Calculated properties

r2SCAN meta-GGA run on In2 Mo1 O3 (Pm) finished: crystallographic density Dx = 6.26 g/cc, formation energy ΔEcp relative to the most competing phases = 291 meV per atom, cohesive energy = 4.44 eV atom⁻¹, electronic DOS g(EF) = 0.17 per eV per atom
r2SCAN meta-GGA run on Fe4 Mn1 O24 Sc3 Y8 (Cc) finished: crystallographic density Dx = 5.40 g/cc, formation energy ΔEcp relative to the most competing phases = 22 meV per atom, cohesive energy = 6.59 eV atom⁻¹
r2SCAN meta-GGA run on rutile-type SiO2 finished: crystallographic density Dx = 4.27 g/cc, cohesive energy = 6.33 eV atom⁻¹; vs measured: density = 4.28 g/cm³ (stishovite, ambient conditions), cohesive energy = 1809.7 kJ/mol (stishovite, 298 K, enthalpy of atomisation from thermochemical data)
DFT (PBEsol) run on Ba1 O3 Os1 (P6_3/mmc) finished: crystallographic density Dx = 9.31 g/cc, formation energy ΔEcp relative to the most competing phases = 68 meV per atom, electronic DOS g(EF) = 0.49 per eV per atom
r2SCAN+rVV10 run on Al2 N4 Sn3 (P-3m1) finished: crystallographic density Dx = 5.91 g/cc, formation energy ΔEcp relative to the most competing phases = 130 meV per atom, cohesive energy = 4.74 eV atom⁻¹, electronic DOS g(EF) = 0.28 per eV per atom
r2SCAN meta-GGA run on B4 C1 (Cmc2_1) finished: crystallographic density Dx = 2.54 g/cc, formation energy ΔEcp relative to the most competing phases = 9 meV per atom, cohesive energy = 6.59 eV atom⁻¹; vs measured: B4 C1 (R-3m): density = 2.52 g/cm³ (rhombohedral), cohesive energy = 6.26 eV per atom
r2SCAN+rVV10 run on B1 Co2 P1 Se6 (P2_1/c) finished: crystallographic density Dx = 5.51 g/cc, formation energy ΔEcp relative to the most competing phases = -15 meV per atom, cohesive energy = 3.94 eV atom⁻¹
r2SCAN meta-GGA run on Ba1 Cr2 Te4 (P2_1/m) finished: crystallographic density Dx = 5.44 g/cc, formation energy ΔEcp relative to the most competing phases = 28 meV per atom, cohesive energy = 3.49 eV atom⁻¹
r2SCAN meta-GGA run on Fe3 Li4 Na9 O27 Ti5 Zr3 (P1) finished: crystallographic density Dx = 3.98 g/cc, formation energy ΔEcp relative to the most competing phases = 62 meV per atom, cohesive energy = 5.53 eV atom⁻¹
r2SCAN+rVV10 run on Li1 Rb2 S6 Sc3 (P-3m1) finished: crystallographic density Dx = 3.20 g/cc, formation energy ΔEcp relative to the most competing phases = 6 meV per atom, cohesive energy = 4.88 eV atom⁻¹
r2SCAN meta-GGA run on MgNpTiO6 (P-1) finished: crystallographic density Dx = 6.39 g/cc, cohesive energy = 6.21 eV atom⁻¹
r2SCAN meta-GGA run on In2 Sn5 V3 (Fmm2) finished: crystallographic density Dx = 7.08 g/cc, formation energy ΔEcp relative to the most competing phases = 223 meV per atom, cohesive energy = 3.37 eV atom⁻¹, electronic DOS g(EF) = 0.61 per eV per atom
r2SCAN meta-GGA run on Nb5Si2 (P21/m) finished: crystallographic density Dx = 7.35 g/cc, formation energy ΔEcp relative to the most competing phases = 4 meV per atom, cohesive energy = 6.49 eV atom⁻¹, electronic DOS g(EF) = 0.46 per eV per atom
r2SCAN meta-GGA run on In1 Sb4 Sc1 Sr3 (P2_12_12_1) finished: crystallographic density Dx = 4.88 g/cc, formation energy ΔEcp relative to the most competing phases = 60 meV per atom, cohesive energy = 3.47 eV atom⁻¹
r2SCAN meta-GGA run on TiSi3 (Pmma) finished: crystallographic density Dx = 3.52 g/cc, formation energy ΔEcp relative to the most competing phases = 56 meV per atom, cohesive energy = 5.03 eV atom⁻¹, electronic DOS g(EF) = 0.23 per eV per atom
r2SCAN meta-GGA run on Br4 Na2 Ni1 (Pbam) finished: crystallographic density Dx = 3.98 g/cc, formation energy ΔEcp relative to the most competing phases = 51 meV per atom, cohesive energy = 3.02 eV atom⁻¹
r2SCAN+rVV10 run on O5 V2 (Cm) finished: crystallographic density Dx = 3.43 g/cc, formation energy ΔEcp relative to the most competing phases = 42 meV per atom, cohesive energy = 5.88 eV atom⁻¹; vs measured: O5 V2 (orthorhombic, Pmmn): cohesive energy = 3802 kJ/mol (atomization energy at 0 K); O5 V2 (shcherbinaite, Pmmn): density = 3.36 g/cm³ (synthetic)
r2SCAN meta-GGA run on Ag2HfO3 (R3) finished: crystallographic density Dx = 8.42 g/cc, formation energy ΔEcp relative to the most competing phases = 41 meV per atom, cohesive energy = 5.37 eV atom⁻¹
r2SCAN meta-GGA run on In2 O5 Ta2 (P2_1/c) finished: crystallographic density Dx = 7.87 g/cc, formation energy ΔEcp relative to the most competing phases = 58 meV per atom, cohesive energy = 6.23 eV atom⁻¹, electronic DOS g(EF) = 0.16 per eV per atom
r2SCAN meta-GGA run on AuSn5Ge (P1), no spin finished: crystallographic density Dx = 6.85 g/cc, cohesive energy = 3.38 eV atom⁻¹, electronic DOS g(EF) = 0.158 per eV per atom
r2SCAN+rVV10 run on I-Cu2WS4 finished: crystallographic density Dx = 4.96 g/cc, cohesive energy = 4.66 eV atom⁻¹
r2SCAN meta-GGA run on Fe3 H1 (P4/nmm) finished: crystallographic density Dx = 7.49 g/cc, formation energy ΔEcp relative to the most competing phases = 25 meV per atom, cohesive energy = 4.06 eV atom⁻¹, electronic DOS g(EF) = 0.41 per eV per atom
r2SCAN meta-GGA run on Si1 Ti8 (P-3m1) finished: crystallographic density Dx = 4.63 g/cc, formation energy ΔEcp relative to the most competing phases = 32 meV per atom, cohesive energy = 4.89 eV atom⁻¹, electronic DOS g(EF) = 0.57 per eV per atom
r2SCAN meta-GGA run on Cu2 Ir1 O5 Sr2 (C2/c) finished: crystallographic density Dx = 6.92 g/cc, formation energy ΔEcp relative to the most competing phases = 87 meV per atom, cohesive energy = 4.89 eV atom⁻¹, electronic DOS g(EF) = 0.33 per eV per atom
r2SCAN meta-GGA run on FePt2Cu (P4/mmm) finished: crystallographic density Dx = 15.46 g/cc, formation energy ΔEcp relative to the most competing phases = 21 meV per atom, cohesive energy = 5.29 eV atom⁻¹, electronic DOS g(EF) = 0.29 per eV per atom; vs measured: density = 15.6 g/cm³ (tulameenite, calculated from lattice constants, X-ray cell)
r2SCAN+rVV10 run on O5 Sc2 Sn2 (P2_1/c) finished: crystallographic density Dx = 4.87 g/cc, formation energy ΔEcp relative to the most competing phases = 61 meV per atom, cohesive energy = 6.05 eV atom⁻¹
r2SCAN+U+rVV10 run on Co1 F4 Sn1 (P2_1/c) finished: crystallographic density Dx = 4.92 g/cc, formation energy ΔEcp relative to the most competing phases = 42 meV per atom
r2SCAN meta-GGA run on Mn3 Ni2 O8 (Pmn2_1) finished: crystallographic density Dx = 5.34 g/cc, formation energy ΔEcp relative to the most competing phases = 39 meV per atom, cohesive energy = 4.98 eV atom⁻¹
r2SCAN+rVV10 run on Ge3Sb4 (Pm) finished: crystallographic density Dx = 6.02 g/cc, formation energy ΔEcp relative to the most competing phases = 40 meV per atom, cohesive energy = 3.30 eV atom⁻¹, electronic DOS g(EF) = 0.11 per eV per atom
r2SCAN+rVV10 run on Ru2 Se4 Sn1 (Pca2_1) finished: crystallographic density Dx = 7.83 g/cc, formation energy ΔEcp relative to the most competing phases = 89 meV per atom, cohesive energy = 4.37 eV atom⁻¹
r2SCAN+rVV10 run on Al1 S3 Se1 V1 (C2/m) finished: crystallographic density Dx = 3.25 g/cc, formation energy ΔEcp relative to the most competing phases = 103 meV per atom, cohesive energy = 4.38 eV atom⁻¹, electronic DOS g(EF) = 0.37 per eV per atom
r2SCAN+U run on Co1 Ga2 O5 (P-1) finished: crystallographic density Dx = 5.37 g/cc, formation energy ΔEcp relative to the most competing phases = 60 meV per atom